First-principles data

## pristine W(110), tetrakis(dimethylamido)hafnium adsorbed on a full inhibitor layer of tris(dimethylamino)(methyl)silane (bound by SiMe(NMe2)3 → SiC5H15N2* + C2H6N*; 1.3 per nm²), less one molecule per cell,, 1.48 nm² surface unit cell
optB88-vdW//r²SCAN+rVV10 results
remark: not checked against measurements
molecular adsorption energy (negative if bound): -1.70 eV

## hydroxylated monoclinic HfO2(-111) surface with 2.3 terminal and 2.3 bridging OH groups per nm², MoOCl4 adsorbed, 1.31 nm² surface unit cell
ωB97M-V//r²SCAN+rVV10 results
remark: not checked against measurements; includes a surface proton's move; the adsorbed molecule has a nearly broken bond
molecular adsorption energy (negative if bound): -2.73 eV

## amorphous SiO2 with 4.1 OH per nm², dicarbonyl(cyclopentadienyl)cobalt adsorbed on a full inhibitor layer of acetic acid (bound by AcOH + OH* → C2H3O2* + H2O; 3.4 per nm²), 1.45 nm² cell
ωB97M-V//r²SCAN+rVV10 results
remark: not checked against measurements; one patch of a glass that a learned potential made; the slab has a lower form
molecular adsorption energy (negative if bound): -0.72 eV

## clean (100) surface of TiN, dicarbonyl(cyclopentadienyl)(ethyl)ruthenium adsorbed on a full inhibitor layer of bis(dimethylamino)dimethylsilane (bound by SiMe2(NMe2)2 → SiC4H12N* + C2H6N*; 1.1 per nm²), 1.78 nm² surface unit cell
r²SCAN+rVV10 results
remark: not checked against measurements; its electronic state is in doubt
molecular adsorption energy (negative if bound): -0.84 eV